According to HSE06, CaNiGa2 in Cmcm has a calculated band gap of 0.00 eV.
At the HSEsol level, tetragonal SrIr₂In₂(100) in P4/nmm (4.5 Å thick layer) shows a calculated band gap of 0.00 eV.